Computed values

alpha-alumina [R3̄c, rhombohedral], C_Al-Ga_Al pair, charge +1, C1 symmetry, local vibrational mode: the highest of 3; DFT (r2SCAN) (remark: its lab check passed, but had no case like this); ¹²C→¹³C isotope shift of the harmonic frequency for the defect's C atom -41.3 cm-1; harmonic wavenumber shift Δν for ¹⁸O-for-¹⁶O substitution at one oxygen atom 1.29 Å from the defect's carbon -9.7 cm-1